ordered SnSe0.5S0.5 (space group Pmc21) was studied in r²SCAN+rVV10, where its ΔEf equals -0.49 eV/atom.

Within DFT (PBE), Al4BaPtSi2 (space group P4/mmm) is found to have a magnetic moment of 0.00 μB/atom.